r²SCAN predicts that CaPd2In (P63/mmc) has a mean Bader charge (Ca) of 1.40 e, a mean Bader charge (Pd) of -0.86 e and a mean Bader charge (In) of 0.33 e.
r²SCAN predicts that Ir$_2$Rh (P-3m1) has a mean Bader charge (Rh) of 0.08 e and a mean Bader charge (Ir) of -0.04 e.
r²SCAN gives La2TaN3 (C2/c) a mean Bader charge (La) of 1.71 e, a mean Bader charge (Ta) of 1.77 e and a mean Bader charge (N) of -1.73 e.
r²SCAN predicts that Mo$_2$W$_3$Ta$_2$ (C2/m) has a mean Bader charge (Ta) of 0.66 e, a mean Bader charge (W) of -0.34 e and a mean Bader charge (Mo) of -0.15 e.
r2SCAN+rVV10 gives Y2Se2S (C2/m) a mean Bader charge (Y) of 1.98 e, a mean Bader charge (Se) of -1.34 e and a mean Bader charge (S) of -1.29 e.
r²SCAN predicts that SrScCmO$_4$ (Cmc2$_1$) has a mean Bader charge (Sr) of 1.58 e, a mean Bader charge (Sc) of 2.04 e, a mean Bader charge (Cm) of 2.05 e and a mean Bader charge (O) of -1.42 e.
r²SCAN gives NiCo$_2$Ti$_3$ (P4/mmm) a mean Bader charge (Ti) of 1.32 e, a mean Bader charge (Co) of -1.30 e and a mean Bader charge (Ni) of -1.36 e.
r²SCAN gives Ni$_6$FeW$_2$ (C2/m) a mean Bader charge (W) of 0.67 e, a mean Bader charge (Fe) of 0.08 e and a mean Bader charge (Ni) of -0.24 e.
r2SCAN+U predicts that Na2TiV2O6 (C2/m) has a mean Bader charge (Na) of 0.88 e, a mean Bader charge (Ti) of 2.35 e, a mean Bader charge (V) of 1.91 e and a mean Bader charge (O) of -1.32 e.
r²SCAN predicts that SiO$_2$ (P2$_1$/c) has a mean Bader charge (Si) of 3.37 e and a mean Bader charge (O) of -1.68 e.
r²SCAN predicts that SnAg$_2$TeO$_6$ (C2/m) has a mean Bader charge (Ag) of 0.70 e, a mean Bader charge (Sn) of 2.64 e, a mean Bader charge (Te) of 3.44 e and a mean Bader charge (O) of -1.25 e.
r²SCAN predicts that AlRu$_3$Y$_3$ (Cmcm) has a mean Bader charge (Y) of 1.57 e, a mean Bader charge (Ru) of -1.94 e and a mean Bader charge (Al) of 1.11 e.